wurtzite ZnO (P63mc), Al on Zn's site next to a vacancy of Zn, charge +1, spin 1, about Cs symmetry, nucleus: Zn with 4 O at 1.93 to 2.01 Å, 2.01 Å from the atom with the most spin, mean of 2 alike | HSE06 (remark: the isotropic part lacks core polarization) | ⁶⁷Zn Fermi contact parameter a -8.94 MHz | axial component (A∥ − A$_{iso}$)/2 of the ⁶⁷Zn hyperfine tensor 1.08 MHz